{"formula": "Pb2ZrTiO6", "sg": "R3m", "case": "Gd on Zr's site", "xc": "HSE06 hybrid DFT", "remark": "this charge state isn't settled", "shortest Gd–O bond length, q = +3 [angstrom]": 2.20, "displacement of Gd from the lattice site in charge state +3 [angstrom]": 0.16, "shortest Gd–O bond length, q = -1 [angstrom]": 2.15, "displacement of Gd from the lattice site in charge state -1 [angstrom]": 0.18}